* B for Si in plane 5 (site 1, with 4 Si as neighbours) at a contact of amorphous Ti0.50Si0.50 on Si, sample 26: r2SCAN (VASP, relaxed, k points: 4) ΔE_seg (bulk reference) -0.61 eV, change in electron Schottky barrier height 0.841 eV, excess volume introduced by the dopant -11.9 Å^3